Computed values

r²SCAN predicts that interstitial O in amorphous InGaZnO4 of low density (5.53 g/cm³) (charge -2, as an oxide ion, with O bonded to Ga at 1.84 Å, In at 2.16 Å, In at 2.27 Å, Zn at 2.32 Å) (remark: a learned potential made the glass) has a harmonic frequency of the defect's highest localized mode with the host clamped of 597 cm^-1 and a net charge on that O (Bader partitioning) of -1.31 e.